HgIn2Mn4O24Te4 (#2) by r2SCAN+U -> volume 12.1 Å³/atom
Ba3Bi12La13 (#146) by r2SCAN+rVV10 -> ρ 7.90 g/cm3, formation energy with respect to competing phases 49 meV/atom, cohesive energy 4.42 eV/atom, DOS at the Fermi level 0.60 per eV per atom